Calculated properties

| compound | symmetry | method | computed band gap [eV] |
|---|---|---|---|
| BaH2 | Pnma | HSE06 | 3.83 |
| Rb2B4N4S | P63/mmc, No. 194 | HSE06 | 2.28 |
| KYTiO4 | Pnma | r2SCAN | 4.77 |
| RbLiZnO2 | C2/m, No. 12 | HSE06 | 3.87 |
| K2CdI2F2 | I4/mmm | HSE06 | 3.70 |
| ThTeSe4 | Cmc21 | optB86b-vdW | 0.40 |
| ScSbTe | Cmcm, No. 63 | PBE | 0.00 |
| K3TlI4 | Pm-3m, No. 221 | HSE06 | 3.30 |
| beta-Li2SO4 | - | GW (G₀W₀@r²SCAN) | 10.21 |
| CsPd2TlGe2 | P4mm, No. 99 | r²SCAN+rVV10 | 0.00 |
| TlYO2Br2 | Pmmn, No. 59 | HSE06 | 1.86 |
| LuO(OH) | Pmn21, No. 31 | HSE06 | 6.30 |